- BaHg2Tl2 [#136], r²SCAN geometry: r²SCAN + SOC ballistic-limit conductance per cross-sectional area, current crossing the (001) plane 0.253 ×10¹⁵ S/m², ballistic-limit conductance per cross-sectional area, current crossing the (100) plane 0.165 ×10¹⁵ S/m², ballistic-limit conductance per cross-sectional area, current crossing the (110) plane 0.160 ×10¹⁵ S/m², ballistic-limit conductance per cross-sectional area, current crossing the (101) plane 0.247 ×10¹⁵ S/m², ballistic-limit conductance per cross-sectional area, current crossing the (111) plane 0.239 ×10¹⁵ S/m²
- LaIrIn2 [#63], r²SCAN meta-GGA geometry, axes labelled b, c, a from longest to shortest: r²SCAN + SOC ballistic-limit conductance per cross-sectional area, current crossing the (001) plane 0.381 ×10¹⁵ S/m², ballistic-limit conductance per cross-sectional area, current crossing the (100) plane 0.362 ×10¹⁵ S/m², ballistic-limit conductance per cross-sectional area, current crossing the (010) plane 0.334 ×10¹⁵ S/m², ballistic-limit conductance per cross-sectional area, current crossing the (110) plane 0.365 ×10¹⁵ S/m², ballistic-limit conductance per cross-sectional area, current crossing the (101) plane 0.378 ×10¹⁵ S/m², ballistic-limit conductance per cross-sectional area, current crossing the (011) plane 0.388 ×10¹⁵ S/m²
- diruthenium phosphide [#62], r²SCAN meta-GGA geometry, axes labelled c, a, b from longest to shortest: DFT (PBEsol) ballistic-limit conductance per cross-sectional area, current crossing the (111) plane 0.391 ×10¹⁵ S/m²
- BaPtSi3 [#107], r²SCAN geometry: hybrid DFT (HSE06) ballistic-limit conductance per cross-sectional area, current crossing the (001) plane 0.339 ×10¹⁵ S/m², ballistic-limit conductance per cross-sectional area, current crossing the (100) plane 0.486 ×10¹⁵ S/m², ballistic-limit conductance per cross-sectional area, current crossing the (110) plane 0.485 ×10¹⁵ S/m², ballistic-limit conductance per cross-sectional area, current crossing the (101) plane 0.473 ×10¹⁵ S/m², ballistic-limit conductance per cross-sectional area, current crossing the (111) plane 0.476 ×10¹⁵ S/m²